DFT results

ordered ZnS0.25Te0.75 (P3m1, No. 156), Au dopant on a Zn site (Au_Zn) (site 4 of 4), site fraction 1/16; DFT-PBEsol; substitution energy 1.19 eV
RhSrBaO3 (C2/m, No. 12), S dopant on an O site (S_O) (site 2 of 3), site fraction 1/18; SevenNet-l3i5 (machine-learned potential); substitution energy 1.98 eV